[GGA-PBEsol] monoclinic Ca₂Fe₂N₃ (space group No. 12): computed VBM–CBM gap = 0.00 eV
[HSE06 hybrid DFT] orthorhombic C₂HfSiV₃ (space group No. 63): electronic DOS in a window of about ±0.4 eV centered on the Fermi energy = 0.385 states/eV per atom